intermetallic Co5Ni3 in Cmmm, point defect Mn_{Co} (site 1 of 3), on 1 of 20 sublattice sites
functional: PET-OMat-S (machine-learned potential)
substitution energy E_sub: 0.11 eV

intermetallic LaYPt2 in Amm2, point defect Ca_{La}, on 1 of 6 sublattice sites
functional: r2SCAN+D3(BJ)-ATM
substitution energy E_sub: 0.53 eV

magnesium scandium bismuth oxide Mg2ScBiO6 in R3, point defect Sn_{Bi}, on 1 of 4 sublattice sites
functional: mBEEF
remark: doubtful: it includes the strain energy of another functional's geometry
substitution energy E_sub: -0.63 eV

Ca2Ni4PAs3 in P-4m2, Se substituting for P, 1 in 4
functional: SG4
substitution energy E_sub: 0.27 eV

B11 TiAu in P4/nmm, Bi substituting for Au, 1 in 16
functional: PET-OMAD-S (machine-learned potential)
substitution energy E_sub: 1.47 eV

zirconium disilicide in C2/c, point defect Bi_{Si} (next to 4 Si and 4 Zr), on 1 of 20 sublattice sites
functional: optB88-vdW
remark: doubtful: it includes the strain energy of another functional's geometry
substitution energy E_sub: 1.84 eV

LaFBrI in R3m, point defect Cl_{I}, on 1 of 7 sublattice sites
functional: optB88-vdW
remark: doubtful: it includes the strain energy of another functional's geometry
substitution energy E_sub: -0.73 eV

intermetallic HfNiAl in P-62m, point defect Au_{Ni} (6-fold site), on 1 of 9 sublattice sites
functional: PBEsol
substitution energy E_sub: 0.68 eV

trigonal GeBi$_{4}$Te$_{7}$ in P-3m1, Ir on the Bi site (site 2 of 2), 1 in 12
functional: HSE06
remark: doubtful: it includes the strain energy of another functional's geometry
substitution energy E_sub: 0.38 eV

LaSe2 in C2/m, Sb substituting for Se (next to 4 La and 1 Se), 1 in 16
functional: r2SCAN+D3(BJ)-ATM
remark: doubtful: it includes the strain energy of another functional's geometry
substitution energy E_sub: 2.20 eV

YPt2B in P3212, Al substituting for Pt, 1 in 18
functional: AM05
remark: doubtful: it includes the strain energy of another functional's geometry
substitution energy E_sub: 2.17 eV

intermetallic Ti4RuNi3 in P4/mmm, point defect Pt_{Ni} (site 2 of 3), on 1 of 12 sublattice sites
functional: PET-OMat-S (machine-learned potential)
substitution energy E_sub: -0.97 eV

TaVO5 in Pnma, Pd substituting for V, 1 in 4
functional: PBEsol
substitution energy E_sub: 10.85 eV

Sn3Ge7Si2 in Cm, point defect As_{Ge} (site 3 of 7), on 1 of 21 sublattice sites
functional: PET-OMAD-S (machine-learned potential)
substitution energy E_sub: 0.23 eV

intermetallic Ta5Rh in P4/mmm, point defect Nb_{Ta} (site 2 of 3), on 1 of 20 sublattice sites
functional: MACE-MPA-0 (machine-learned potential)
substitution energy E_sub: 0.07 eV

intermetallic Y3Cu8Ga in Cm, point defect Zn_{Cu} (site 2 of 4), on 1 of 24 sublattice sites
functional: r2SCAN
substitution energy E_sub: -0.27 eV